Task: estimate the r²SCAN+rVV10 result for the ligand transfer F* + AlCl(CH3)2 → Cl* + AlF(CH3)2, which hands Cl to a top Ga atom (originally bonded to 3 F and 2 O; already with 1 Cl in place of as many F) on fluorinated β-Ga2O3(010) with 11.6×10¹⁴ F/cm² (periodic surface cell, 1.37 nm² in area) (remark: the surface is metastable, as it has a lower form).
Answer: Cl-Ga separation at the saddle point (bond formed in the reaction) 2.27 Å, Al-F separation at the saddle point (bond formed in the reaction) 1.76 Å, interatomic Al-Cl distance in the activated complex (bond cleaved by the reaction) 2.86 Å and lower bound for the TS imaginary mode (magnitude) 154 cm⁻¹